Computed values

crystal	symmetry	functional	44 component of the elastic stiffness tensor in Voigt notation [GPa]	55 component of the elastic stiffness tensor in Voigt notation [GPa]	66 component of the elastic stiffness tensor in Voigt notation [GPa]
Ta₃GeN	Cmcm	r²SCAN	73.4	128	150